{"compound": "Sb3AsTe6", "space_group": "P21/m", "method": "r2SCAN shifted to the HSE06 gap + SOC", "calculated optical absorption onset relative to Eg [eV]": 0.15, "direct absorption onset at α = 10 μm⁻¹ [eV]": 0.90, "589 nm absorption coefficient due to k-conserving transitions [per μm]": 64, "ideal solar conversion efficiency of a 0.5 micron thick PV cell without phonon-assisted absorption [%]": 5.2}
{"compound": "KGeSb", "space_group": "R3m", "method": "r2SCAN+rVV10 shifted to the HSE06 gap", "calculated optical absorption onset relative to Eg [eV]": 0.59, "direct absorption onset at α = 10 μm⁻¹ [eV]": 1.97, "589 nm absorption coefficient due to k-conserving transitions [per μm]": 18, "ideal solar conversion efficiency of a 0.5 micron thick PV cell without phonon-assisted absorption [%]": 20.1}
{"compound": "PbLi2GeTe4", "space_group": "Cm", "method": "r2SCAN+rVV10 shifted to the HSE06 gap", "calculated optical absorption onset relative to Eg [eV]": 0.51, "direct absorption onset at α = 10 μm⁻¹ [eV]": 2.10, "589 nm absorption coefficient due to k-conserving transitions [per μm]": 10, "ideal solar conversion efficiency of a 0.5 micron thick PV cell without phonon-assisted absorption [%]": 19.8}
{"compound": "Bi2ZnRb2Cs2", "space_group": "R-3m", "method": "r2SCAN shifted to the HSE06 gap + SOC", "calculated optical absorption onset relative to Eg [eV]": 0.73, "direct absorption onset at α = 10 μm⁻¹ [eV]": 1.69, "589 nm absorption coefficient due to k-conserving transitions [per μm]": 13, "ideal solar conversion efficiency of a 0.5 micron thick PV cell without phonon-assisted absorption [%]": 12.5}